Simulation summary

## cubic As1 Rh1 Se1 (space group P2_13, No. 198)
hybrid DFT (HSE06) results
density: 8.175 g/cm³
mean distance to the nearest neighbour: 2.428 Å
lattice constant a: 5.931 Å
mean distance from Se to its 4 nearest neighbours: 2.476 Å
measured: As1 Rh1 Se1 (pyrite-type derivative): density 8.16 g/cm³ (298 K, X-ray density)

## HfSiP2 (space group Pm)
PET-OMAD-S (machine-learned potential) results
volume: 16.1 Å³ per atom